{"compound": "hexagonal La2O3", "space_group": "P-3m1", "system": "Be_{La}", "method": "DD-RSH-CAM", "remark": "r2SCAN misplaces the host's 4f levels; the host's gap may be too wide; this method missed its lab check", "transition level above valence band (+3/+2) [eV]": 1.48, "transition level below conduction band (+3/+2) [eV]": 4.75, "transition level above valence band (+2/+1) [eV]": 1.73, "transition level below conduction band (+2/+1) [eV]": 4.50, "transition level above valence band (+1/-1) [eV]": 2.18, "transition level below conduction band (+1/-1) [eV]": 4.05}
{"compound": "monoclinic ZrO2", "system": "As_{O}, 4-fold Zr-coordinated O site, mean distance 2.21 Å, total magnetic moment 1 μB for q = +4 and 0 μB for q = +3", "method": "r²SCAN", "remark": "it has rearranged away from the named sites; one charge is never the lowest (negative U); this method missed its lab check", "transition level above valence band (+4/+3) [eV]": 0.96, "transition level below conduction band (+4/+3) [eV]": 3.19}
{"compound": "α-Al2O3", "space_group": "R-3c", "system": "F on O's site next to Y on Al's site, in its lowest form at each charge", "method": "r²SCAN", "remark": "its two charges lie on unlike sites or axes; not checked against measurements", "transition level above valence band (+1/-1) [eV]": 6.23, "pressure coefficient of the transition level's height above the valence band (+1/-1) [meV/GPa]": 14, "pressure coefficient of the transition level's depth below the conduction band (+1/-1) [meV/GPa]": 36}
{"compound": "2H-AlN", "system": "N_{i}-Sc_{Al} complex, most stable geometry for each charge state", "method": "r²SCAN", "remark": "not checked against measurements", "transition level above valence band (+1/0) [eV]": 1.21, "pressure coefficient of the transition level's height above the valence band (+1/0) [meV/GPa]": -10, "pressure coefficient of the transition level's depth below the conduction band (+1/0) [meV/GPa]": 52}
{"compound": "Pb2ZrTiO6", "space_group": "R3m", "system": "Re on Zr's site", "method": "HSE", "remark": "spin-orbit coupling matters here, and is left out; less sure for a partly filled d or f shell; the host's gap is unsure", "transition level above valence band (+3/+2) [eV]": 1.84, "transition level below conduction band (+3/+2) [eV]": 2.08}
{"compound": "rhombohedral LaAlO3", "system": "Si_{O}", "method": "DD-RSH-CAM", "remark": "r2SCAN misplaces the host's 4f levels; an unsure finite-size correction; the host's gap may be too wide", "transition level above valence band (+6/+4) [eV]": 3.49, "transition level below conduction band (+6/+4) [eV]": 2.93}
{"compound": "Ge4SeS3", "space_group": "P-1", "system": "C on Ge's site, an ordered alloy, on the 2i site with 2 S + 1 Se neighbours at a mean 2.47 Å", "method": "HSE", "transition level above valence band (-1/-2) [eV]": 1.34, "transition level below conduction band (-1/-2) [eV]": 0.30}
{"compound": "HfSiO4", "space_group": "I41/amd", "system": "Mn_{i}", "method": "HSE", "remark": "a lower state may be missing; less sure for a partly filled d or f shell; the host's gap may be too narrow; this method missed its lab check", "transition level above valence band (+1/0) [eV]": 5.86, "transition level below conduction band (+1/0) [eV]": 1.39}
{"compound": "ordered Ga0.125Al0.875N", "space_group": "Cm", "system": "Mn_{i}, chemically ordered alloy", "method": "DD-RSH-CAM", "remark": "a lower state may be missing; less sure for a partly filled d or f shell; this method missed its lab check", "transition level above valence band (+3/+2) [eV]": 0.48, "transition level below conduction band (+3/+2) [eV]": 5.51, "transition level above valence band (+2/+1) [eV]": 4.37, "transition level below conduction band (+2/+1) [eV]": 1.61, "transition level above valence band (+1/0) [eV]": 4.94, "transition level below conduction band (+1/0) [eV]": 1.04}
{"compound": "3C-SiC", "system": "Rh_{Si}, spin-polarized, total moment 1 μB at charge state 0 and 2 μB at charge state -1", "method": "HISS", "remark": "this method missed its lab check", "transition level above valence band (0/-1) [eV]": 2.42, "transition level below conduction band (0/-1) [eV]": 0.33}
{"compound": "ordered Hf0.5Zr0.5O2", "space_group": "Pc", "system": "C_{O}, at an O site coordinated by 2 Hf and 2 Zr (mean distance 2.19 Å), magnetic moment 1 μB in charge state +5 and 0 μB in charge state +4", "method": "r²SCAN", "remark": "it has rearranged away from the named sites; one charge is never the lowest (negative U); an unsure charge correction; a lower structure may be missing; this method missed its lab check", "transition level above valence band (+5/+4) [eV]": 1.02, "transition level below conduction band (+5/+4) [eV]": 3.45}
{"compound": "C-type Y2O3", "system": "Au_{Y}, substitutional on Wyckoff letter d (multiplicity 24), surrounded by 6 oxygen atoms averaging 2.28 Å away", "method": "DD-RSH-CAM", "remark": "spin-orbit coupling matters here, and is left out; less sure for a partly filled d or f shell; the carriers may be the host's own; a charge may not be stable; the host's gap may be too wide", "transition level above valence band (-2/-4) [eV]": 6.29, "transition level below conduction band (-2/-4) [eV]": 0.79}
{"compound": "ordered Ga0.875Al0.125As", "space_group": "F-43m", "system": "P_{Ga}, chemically ordered alloy, 4a site, 4 As neighbors, mean bond length 2.46 Å", "method": "HSE", "remark": "spin-orbit coupling matters here, and is left out", "transition level above valence band (+2/+1) [eV]": 0.72, "transition level below conduction band (+2/+1) [eV]": 0.76, "transition level above valence band (+1/0) [eV]": 1.05, "transition level below conduction band (+1/0) [eV]": 0.44}
{"compound": "monoclinic HfO2", "system": "Va_{O}-Si_{Hf} complex, 3-fold Hf-coordinated O site, mean distance 2.08 Å, total magnetic moment 1 μB for q = -1 and 0 μB for q = -2", "method": "DD-r²SCAN", "transition level above valence band (-1/-2) [eV]": 5.82, "transition level below conduction band (-1/-2) [eV]": 0.76}
{"compound": "ordered AlSb0.125As0.875", "space_group": "F-43m", "system": "C_{Sb}, chemically ordered alloy", "method": "DD-RSH-CAM + a hydrogenic model with r²SCAN's band mass", "remark": "this method missed its lab check", "transition level above valence band (0/-1) [eV]": 0.08, "transition level below conduction band (0/-1) [eV]": 1.70}
{"compound": "an extra Fe atom in hydrogenated amorphous silicon nitride (SiN:H) with 20% H", "system": "mean over cells' lowest sites", "method": "HSE06 on r²SCAN geometries", "remark": "not checked against measurements; the glass is a bond-switching model; this method may prefer other sites; the guest binds to a flaw of the glass in some cells", "transition level above valence band (0/-1) [eV]": 3.64}
{"compound": "cubic ZnS", "system": "Pb_{Zn}, most stable geometry for each charge state", "method": "r²SCAN", "remark": "not checked against measurements", "transition level above valence band (+2/+1) [eV]": 0.11, "pressure coefficient of the transition level's height above the valence band (+2/+1) [meV/GPa]": -4, "pressure coefficient of the transition level's depth below the conduction band (+2/+1) [meV/GPa]": 63}
{"compound": "Si2CN4", "space_group": "Aea2", "system": "interstitial Cr", "method": "HSE", "remark": "a lower state may be missing; less sure for a partly filled d or f shell; a charge may not be stable; the host's gap may be too narrow; this method missed its lab check", "transition level above valence band (0/-1) [eV]": 4.18, "transition level below conduction band (0/-1) [eV]": 1.60}
{"compound": "wurtzite GaN", "system": "Va_{N}-As_{N} complex, spin-polarized, total moment 1 μB at charge state 0 and 0 μB at charge state -1", "method": "DD-r²SCAN", "transition level above valence band (0/-1) [eV]": 3.07, "transition level below conduction band (0/-1) [eV]": 0.62}
{"compound": "diamond cubic Si", "system": "C_{i}-Au_{Si} complex, spin-polarized, total moment 0 μB at charge state -1 and 1 μB at charge state -2", "method": "HISS", "remark": "the same atoms are lower as another defect; the spin is unsure; may be a broken-symmetry spin state; this method missed its lab check", "transition level above valence band (-1/-2) [eV]": 1.25, "transition level below conduction band (-1/-2) [eV]": 0.17}
{"compound": "quartz (SiO2)", "space_group": "P3221", "system": "F_{O}-C_{O} complex, spin-polarized, total moment 0 μB at charge state +3 and 1 μB at charge state +2", "method": "HSE", "remark": "one charge is never the lowest (negative U); the pair isn't bound at some charges; an unsure charge correction", "transition level above valence band (+3/+2) [eV]": 1.22, "transition level below conduction band (+3/+2) [eV]": 6.60}
{"compound": "C-type Sc2O3", "system": "N_{O}-Al_{Sc} complex, most stable geometry for each charge state", "method": "DD-r²SCAN", "remark": "its two charges lie on unlike sites or axes; not checked against measurements", "transition level above valence band (+2/0) [eV]": 2.52, "pressure coefficient of the transition level's height above the valence band (+2/0) [meV/GPa]": -16, "pressure coefficient of the transition level's depth below the conduction band (+2/0) [meV/GPa]": 24}
{"compound": "interstitial Rh atom in a-SiO2 with an OH:Si ratio of 1:6", "system": "cell average, taking the minimum-energy configuration from each cell", "method": "HSE06 on r²SCAN geometries", "remark": "not checked against measurements; the glass is a bond-switching model; inside a band", "transition level above valence band (+3/+2) [eV]": -0.51}
{"compound": "zincblende GaP", "space_group": "F-43m", "system": "Pd_{Ga}, spin-polarized, total moment 2 μB at charge state -1 and 1 μB at charge state -2", "method": "r²SCAN", "remark": "the spin is unsure; this method missed its lab check", "transition level above valence band (-1/-2) [eV]": 1.20, "transition level below conduction band (-1/-2) [eV]": 0.65}
{"compound": "Co interstitial in a-GeSe", "system": "cell average, taking the minimum-energy configuration from each cell", "method": "r²SCAN", "remark": "not checked against measurements; a learned potential made the glass; charge or spin leaves the guest in some cells; an electronic state is unsure", "transition level above valence band (0/-1) [eV]": 0.64}
{"compound": "indium gallium zinc oxide InGaZnO4", "space_group": "P2/m", "system": "N_{O}-Li_{Zn} complex, cation-ordered structure, O site coordinated by 2 Ga + 2 Zn, average distance 2.03 Å, total magnetic moment 0 μB for q = 0 and 1 μB for q = -1, metastable configuration for q = 0", "method": "r²SCAN", "remark": "one charge is never the lowest (negative U); a lower electronic state was found; one charge would lose its carrier to a band; this method missed its lab check", "transition level above valence band (0/-1) [eV]": -0.27, "transition level below conduction band (0/-1) [eV]": 2.06}
{"compound": "wurtzite ZnO", "space_group": "P63mc", "system": "S on O's site next to a vacancy of O, net spin 0 μB at charge +2 and 1 μB at charge +1, in a metastable form at charge +1", "method": "r²SCAN", "remark": "one charge is never the lowest (negative U); this method missed its lab check", "transition level above valence band (+2/+1) [eV]": 1.00, "transition level below conduction band (+2/+1) [eV]": 0.26}
{"compound": "sphalerite-type CdTe", "system": "Ir_{Cd}", "method": "r²SCAN+rVV10 with HSE06 band edges", "remark": "spin-orbit coupling matters here, and is left out; less sure for a partly filled d or f shell; a charge may not be stable", "transition level above valence band (+2/+1) [eV]": 0.29, "transition level below conduction band (+2/+1) [eV]": 1.29, "transition level above valence band (+1/0) [eV]": 0.36, "transition level below conduction band (+1/0) [eV]": 1.22}
{"compound": "zinc-blende InP", "space_group": "F-43m", "system": "Cr on In's site, in its lowest form at each charge", "method": "r²SCAN", "transition level above valence band (+1/0) [eV]": 0.34, "pressure coefficient of the transition level's height above the valence band (+1/0) [meV/GPa]": 5, "pressure coefficient of the transition level's depth below the conduction band (+1/0) [meV/GPa]": 81, "measured": "InP (F-43m): defect level above the valence band = 0.56 eV (for Cr, donor, isolated substitutional, temperature-dependent Hall)"}
{"compound": "MgZnSe2", "space_group": "P-4m2", "system": "interstitial Na, an ordered alloy", "method": "DD-RSH-CAM + a hydrogenic model with r²SCAN's band mass", "remark": "a lower state may be missing; this method missed its lab check", "transition level above valence band (+1/0) [eV]": 3.71, "transition level below conduction band (+1/0) [eV]": 0.04}
{"compound": "cubic BAs", "system": "Fe_{B}, spin-polarized, total moment 5 μB at charge state 0 and 4 μB at charge state -1", "method": "HSE", "remark": "the spin is unsure", "transition level above valence band (0/-1) [eV]": 0.55, "transition level below conduction band (0/-1) [eV]": 1.28}
{"compound": "ZrSiO4", "space_group": "I41/amd", "system": "Ba on Zr's site", "method": "DD-RSH-CAM", "transition level above valence band (0/-1) [eV]": 1.80, "transition level below conduction band (0/-1) [eV]": 6.20, "transition level above valence band (-1/-2) [eV]": 2.13, "transition level below conduction band (-1/-2) [eV]": 5.87}